Sr2CaBN3(110) surface [P4/mmm] (10.4 Å film) was studied in DFT (PBEsol), where its IP equals 2.65 eV.